DFT results

formula; space group; theory; net magnetic moment μ [μ_B/atom]
Sc6Rh30Ge19; No. 6; r2SCAN; 0.00